{"formula": "InGaZnO4", "sg": "P2/m", "case": "Cr on Ga's site, Ga and Zn ordered in rows, charge +1, spin 1, about Cs symmetry, nucleus: In with 6 O at 2.14 to 2.23 Å, 3.61 Å from the atom with the most spin, mean of 2 alike", "xc": "hybrid DFT (HSE06)", "remark": "the sign means little, as η is near 1", "NQCC of ¹¹⁵In [MHz]": 151, "η_EFG": 0.97}
{"formula": "bixbyite In2O3", "sg": "Ia-3", "case": "N on O's site next to N on O's site, charge +3, spin 1/2, about C1 symmetry, nucleus: In with 5 O at 2.08 to 2.17 Å, 2.75 Å from the atom with the most spin", "xc": "PBEsol on HSE06 geometries", "NQCC of ¹¹⁵In [MHz]": 218, "net spin within the atom's Voronoi cell [electrons]": 0.009}